First-principles data

NiMn3Cr8S16 in R3m by r2SCAN → magnetic moment per atom 1.0 μB per atom